First-principles data

InGaZnO₄ with an amorphous structure, reaction Ga-O + HBr → Ga-Br + H-O of one molecule with one Ga-O bond, for one 2 Å Ga–O bond chosen for a low-energy transition state, attacked Ga bonded to 5 O, leaving O bonded to 2 Ga and 2 In at 93°, 100° and 121° to that bond by rev-vdW-DF2 on r2SCAN+rVV10 geometries (remark: the same calculation in r2SCAN+rVV10 missed its lab check on reaction energies; a learned potential made the glass; other bonds change too; the search is unsure in glasses with a metal; the molecule falls apart with no barrier; the attacked bond doesn't fully break; includes a lasting rearrangement of the glass) -> reaction energy (from the free gas and the empty glass, negative if favourable) -0.29 eV
CoSi (#198), free-standing (100) nanofilm (thickness 1.1 nm), 20 atomic planes, top and bottom both Co/Si-terminated, each 0.87 Å from the next Co/Si layer inward as cut, ordered overlayer of 5.2 Cl adatoms per nm² on the upper surface by PBEsol on rescaled r2SCAN geometries (remark: this method missed its lab check on elements' work functions) -> work function (mean of the top and bottom faces) 4.98 eV
amorphous InGaZnO_x (In/Ga/Zn molar ratio 5/1/3), O atom (bonded to 4 In; 3.06 Å from the defect) at an O vacancy holding one H (charge -1; as H on metal; the missing O was bonded to 2 In and 2 Zn; nearest metals In at 1.7 Å, In at 2.0 Å, Zn at 2.3 Å, Zn at 2.9 Å and Ga at 3.6 Å) by DFT (r2SCAN) (remark: such values missed their lab check; a learned potential made the glass; it may ionize in a larger cell; metals trap two of the electrons, and in HSE06 such forms are almost never as stable as charge +1) -> quadrupole coupling C_Q of ¹⁷O -2.42 MHz, field-gradient asymmetry η 0.52
clean Mo(110), surface Mo atom (bonded to 10 Mo, and to O of the adsorbate; 0.2 Å above the adsorbate-free surface's top heavy atom; one of 3 alike) beside intact adsorbed Hf(OtBu)4, surface coverage 0.65 nm⁻² by r2SCAN ΔSCF on r2SCAN+rVV10 geometries (remark: its lab check passed, but had no case like this) -> core-level Mo 3d5/2 binding energy (from the Fermi level, calibrated to one measured line) 227.95 eV, core-level Mo 3d5/2 binding-energy shift (relative to the substrate's own line) 0.06 eV, initial-state part of the Mo 3d5/2 shift (relative to the substrate's own line) 0.23 eV, final-state (screening) part of the Mo 3d5/2 shift (relative to the substrate's own line) -0.17 eV
the transition state of the gas-phase protolysis Ru(acac)2(CO)2 + N2H4 → Ru(NH2NH)(acac)(CO)2 + Hacac, singlet path; Hacac: acetylacetone (enol), acac: acetylacetonate by ωB97X-D3(BJ) -> magnitude of the imaginary frequency 102 cm-1, total Hirshfeld charge on the first reactant's atoms 0.13 e
the aqueous cleavage of the Si-N bond of Si(OSiH3)2(NH2)-NHSiH3 (a cluster model of silicon oxynitride) by OH⁻ with N(CH3)4⁺, 3 further explicit waters, etchant at 1 mol/L, its parts already together, associative path by PBE0-D3(BJ)/SMD//B3LYP-D4 (remark: this method missed its lab check; probably overstates the barrier, as another protonated group would leave first; ωB97M-V's Si-N barriers are far below those from measured etch rates) -> Gibbs energy barrier at 25 °C (largest rise from the reactants or any minimum reached first, even off the path) 46.4 kJ/mol, log10 of the Eyring rate per bond in s⁻¹ (25 °C, 1 mol/L of preassociated etchant) 4.7
OH/H-terminated Si₀.₅Ge₀.₅(100) (OH on Si and H on Ge of each dimer, alternating sides along the row), O atom (in C5H2F6O2; bonded to H and C; donating an H bond to O) of reacted hexafluoroacetylacetone (enol) (inserted into a surface Ge-Si bond), surface coverage 0.82 nm⁻² by HSE06 ΔSCF on r2SCAN+rVV10 geometries (remark: not checked against measurements; one random arrangement of the alloy; other products may be lower) -> core-level O 1s binding-energy shift (relative to O bonded to H and C in gaseous Hhfac) -2.63 eV
BOC(CH₃)(CHC(CH₃)(O))(a) fragmentation to acac(a) + B(a) on (100)-oriented rhodium, acac: acetylacetonate by harmonic transition-state theory on optB88-vdW//rev-vdW-DF2 (remark: the same calculation in rev-vdW-DF2 missed its lab check on barriers) -> log10 of the forward rate constant in s⁻¹ (200 °C) 1.0, log10 of the forward rate constant in s⁻¹ (300 °C) 3.1, log10 of the forward rate constant in s⁻¹ (400 °C) 4.6, log10 of the backward rate constant in s⁻¹ (300 °C, per site at unit coverages) 5.1
Ni₂Si (#62), phosphorus at an interstitial site, most stable site, P takes a site of Si and pushes that atom out, P next to 9 Ni, host Ni/Si displaced off the lattice sites by DFT (r2SCAN) (remark: rough, from a coarse k-mesh) -> relaxation volume 16.6 Å³
sapphire (Al₂O₃), bismuth dopant on an aluminum site, charge +1, spin 1/2, about C3 symmetry, nucleus: O with 3 Al at 1.84 to 1.98 Å and 1 Bi at 2.08 Å, 2.08 Å from the atom with the most spin, mean of 3 alike by DD-PBE0 on HSE06 geometries (remark: the sign means little, as η is near 1) -> quadrupole coupling eQVzz/h of ¹⁷O 2.76 MHz
ordered Hf₀.₅Zr₀.₅O₂ (#7), zirconium–oxygen divacancy, at an O site coordinated by 1 Hf and 2 Zr (mean distance 2.11 Å), magnetic moment 1 μB in charge state -1 and 0 μB in charge state -2 by DFT (r2SCAN) (remark: one charge is never the lowest (negative U); the carrier changes its orbital on the way; such barriers missed their lab check, and real ones can be far lower) -> Marcus capture barrier (electron capture at charge -1) 1.77 eV
low quartz (SiO₂), potassium at an interstitial site, charge 0, spin 1/2, about C1 symmetry, nucleus: Si with 4 O at 1.68 to 1.75 Å, with the most spin by DD-PBE0 on HSE06 geometries (remark: this charge is never the stable one) -> net spin on the atom (in its Voronoi cell) 0.591 electrons
surface reaction SiHF_ads → SiH_ads + F_ads on Ti₅Si₃(0001), Si/Ti termination by r2SCAN+rVV10//rev-vdW-DF2 (remark: the same calculation in rev-vdW-DF2 missed its lab check; run without spin, with rev-vdW-DF2's change with spin added; the program warned about an electronic state; the barrier may be too low, as DFT didn't follow the whole path) -> activation barrier from the adsorbed reactant 0.24 eV
(111)-oriented bixbyite Y₂O₃ with a bare surface, surface Y atom (bonded to 5 O, and to O of the adsorbate; 1.0 Å below the adsorbate-free surface's top heavy atom; one of 3 alike) beside reacted HCOOH (split into CHO2 (on Y) and H (on O)), surface coverage 0.52 nm⁻² by HSE06 ΔSCF on r2SCAN+rVV10 geometries (remark: its lab check passed, but had no case like this; other products may be lower; less sure for a transition metal in a compound) -> core-level Y 3d5/2 binding-energy shift (relative to the substrate's own line) 0.32 eV
surface step Ru(CO)₅* + O* → Ru(CO)₄* + CO₂* on an Ru(0001) slab carrying 10.1 preadsorbed O atoms per nm², lateral cell area: 1.59 nm² by RPBE//rev-vdW-DF2 (remark: an adsorbed state may be short-lived; the path may rise further; only an estimate, as no saddle converged) -> activation barrier from the separately adsorbed reactants 2.04 eV
one adsorbed Nb atom on an Ni(100) substrate by transition-state theory on RPBE (remark: the same calculation in r2SCAN+rVV10 missed its lab check on barriers; the prefactor is assumed, and may be tenfold off) -> rate per path of exchange with a surface atom (25 °C) 0.012 s⁻¹, rate per path of exchange with a surface atom (100 °C) 9.5 s⁻¹, rate per path of exchange with a surface atom (250 °C) 19000 s⁻¹, rate per path of exchange with a surface atom (400 °C) 1.3e+06 s⁻¹
amorphous HfO₂ with a surface OH density of 6.7 nm⁻², Al atom (in AlCl2; bonded to 2 Cl, and to 2 O of the surface) of the adsorbed product of the step O-H* + AlCl3 → O-AlCl2* + HCl, surface coverage 0.84 nm⁻² by r2SCAN ΔSCF on r2SCAN+rVV10 geometries (remark: not checked against measurements; one small patch, and a learned potential made the glass; the product may have lower forms) -> core-level Al 2p3/2 binding-energy shift (relative to Al bonded to 3 Cl in gaseous AlCl3) -3.86 eV, initial-state part of the Al 2p3/2 shift (relative to Al bonded to 3 Cl in gaseous AlCl3) -2.81 eV, final-state (screening) part of the Al 2p3/2 shift (relative to Al bonded to 3 Cl in gaseous AlCl3) -1.05 eV
gaseous BH(OH2), name: aquahydridoboron by binary-encounter-Bethe (BEB) theory on G0W0 levels//ωB97X-D3(BJ) (remark: this method missed its lab check; a structure keeps a stray imaginary mode) -> peak total electron-impact ionization cross section 6.08 Å²
interstitial indium near the interface between amorphous Al₂O₃ and the underlying amorphous InGaZn₄O₇, 4.5 Å into the amorphous Al2O3 from interface 2, bonded to 6 O at charge +3, bonded to 1 Al + 1 O at charge +1 by HISS (remark: one site in one model; one charge is only metastable; the same calculation in HSE06 missed its lab check) -> transition level above valence band of amorphous InGaZn4O7 (+3/+2) 4.30 eV, transition level above valence band of amorphous InGaZn4O7 (+3/+1) 3.74 eV
CdTe, hydrogen at an interstitial site neighboring a silver dopant on a cadmium site, charge 0, C3v symmetry, atom: the defect's H, with 1 Te and 1 Ag as neighbours by DFT (r2SCAN) -> bond angle Te-H-Ag 180 degrees
amorphous In-Ga-O with In:Ga = 1:1, O atom (bonded to 3 Ga; 2.92 Å from the defect) at an O vacancy holding one H (charge +1; as H on metal; the missing O was bonded to 3 Ga; nearest metals Ga at 1.7 Å, Ga at 2.0 Å, Ga at 2.3 Å, Ga at 3.3 Å and In at 3.5 Å) by DFT (r2SCAN) (remark: such values missed their lab check; a learned potential made the glass) -> quadrupole coupling C_Q of ¹⁷O 6.33 MHz, field-gradient asymmetry η 0.25
OH on S's site in free-standing monolayer SnS (puckered) by hybrid DFT (HSE06) (remark: such values missed their lab check) -> transition level above valence band (+1/-1) 1.57 eV, transition level below conduction band (+1/-1) 0.66 eV, transition level relative to the vacuum level (+1/-1) -3.64 eV
unbroken Si-O bond near the SiO₂-on-4H-SiC(11-20) interface, 0.2 Å into the 4H-SiC from interface 1, total charge 0, reaction: Si-O + H2O → Si-OH + H-O by r2SCAN + harmonic transition-state theory (remark: one path at one site in one model; may include a change elsewhere in the stack; only H's modes are counted, with one too many at the saddle; no tunnelling; not checked against measurements) -> kinetic isotope effect on the forward rate, hydrogen over deuterium (at 125 °C) 1.1, kinetic isotope effect on the forward rate, hydrogen over deuterium (at 400 °C) 1.1
the reaction Pt(CH3)2(CO)* → Pt(CH3)(CO)* + CH3* on Pt(111) by rev-vdW-DF2 (remark: this method missed its lab check) -> activation barrier from the adsorbed reactant 0.50 eV